Calculated properties

Cu6In2BiSb [P-6m2] | LDA | enthalpy of formation: 0.17 eV/atom
Ga4As3N [Pm-3m] | BEEF-vdW | bulk elastic modulus: 70 GPa
Ti3VCrN5 [R3m], under biaxial strain of -1% in the (0001) plane | HSE (remark: doubtful) | E_strain: 3.583 meV atom⁻¹ | average of the two in-plane principal stresses (tension taken as positive): -6.408 GPa
Na4CdAs2 [R-3m] | GGA-PBEsol | electron effective mass m*: 0.14 mₑ
BaZn2As2 [P-3m1], under biaxial strain of +2% in the (0001) plane | r²SCAN | lattice parameter a: 4.368 Å | c-axis length: 7.510 Å | ρ_calc: 5.593 g cm⁻³ | ⟨d_NN⟩: 2.715 Å | min. Zn–1NN distance: 2.568 Å | distance from Zn to its farthest first-shell neighbor: 2.611 Å
Cu6Hf2TaAs6 [P-31m], under biaxial strain of +1.5% in the (11-20) plane | GGA-PBEsol | density of states within about 0.4 eV of the Fermi energy: 0.362 states/eV per atom | E_strain: 3.733 meV atom⁻¹ | average of the two in-plane principal stresses (tension taken as positive): 2.482 GPa
YSc2Hf3N6 [C2/m] | PET-OMAD-S (machine-learned potential) (remark: without LO-TO splitting) | highest phonon wavenumber at q = 0 (without LO–TO splitting): 598 cm⁻¹
Ta2Nb4As3Bi3 [Cm], +3% biaxial strain in (100), no Poisson relaxation | PET-OMat-S (machine-learned potential) | E_strain: 34.71 meV atom⁻¹ | average of the two in-plane principal stresses (tension taken as positive): 8.274 GPa
SrGeP2O8 [C2/m], +2.4% biaxial strain in the (001) plane, other dimensions held | HSE | calculated direct band gap: 6.206 eV | median energy of optical transitions: 14.14 eV
Sn2GeSe6 [R-3] | r2SCAN+rVV10 | reciprocal of the direction-averaged inverse hole effective mass: 0.399 mₑ
Hf4CB [I41md] | GGA-PBEsol | volume: 16.8 Å^3/atom
ordered Sn0.5Ge0.5S2, nanosheet | HSE | calculated direct band gap: 2.057 eV
Sc6WO12 [R-3], +2.4% biaxial strain in (0001), no Poisson relaxation | r²SCAN (remark: doubtful: two programs disagree under PBEsol) | E_strain: 14.80 meV atom⁻¹
V2Se5 [Pmmn] | HISS | calculated direct band gap: 1.545 eV
BaSrSbBr [R3m], constrained to the BaSrSbI lattice | r²SCAN | calculated direct band gap: 1.564 eV
NiAu2 [Cmcm] | SCAN | enthalpy of formation: 0.08 eV/atom